First-principles data

| Crystal | Symmetry | System | observed | Theory | Theoretical widest gap in the density of states around E<sub>F</sub> [eV] | Theoretical energy separation between the highest filled and lowest empty states [eV] |
|---|---|---|---|---|---|---|
| CdAs2 | Pna21 | neutral As vacancy (site 1 of 2), 24-atom cell | undoped CdAs2 (I4122): band gap 1.0 eV (approximate value, crystalline) | PBEsol | 0.293 | 0.000 |